With HISS, we obtain for an additional H2O unit in noncrystalline InGaZnO$_{4}$ (present as the molecule or as two hydroxyl species) (at a site beside a void where it rests at charge 0 as two hydroxyls, with O bonded to Ga at 1.96 Å, Zn at 2.12 Å, In at 2.40 Å, and O bonded to Ga at 1.98 Å, Zn at 1.99 Å) (remark: a learned potential made the glass; not checked against measurements, and a related check on crystals missed; one site in one model) an energy of two hydroxyls relative to the intact molecule of -0.53 eV.